1. HfNiC [P-62m, no. 189]: r²SCAN volume 11.1 Å³ per atom